Computed values

clean monoclinic HfO<sub>2</sub>(001) slab, O atom (bonded to C, and to Hf of the surface) of intact adsorbed CO, adsorbate coverage of 0.95 per nm² by r2SCAN ΔSCF on r2SCAN+rVV10 geometries (remark: its lab check passed, but had no case like this; the surface is metastable, as it has a lower form; a bond of the surface opens) → O 1s core ionization energy (relative to the vacuum level of the surface with no adsorbate, calibrated using one experimental peak) 538.00 eV, O 1s CLS relative to the substrate component 1.95 eV, O 1s XPS shift due to initial-state effects, measured from the substrate's own peak 1.14 eV, ΔBE_final(O 1s) vs. substrate peak 0.81 eV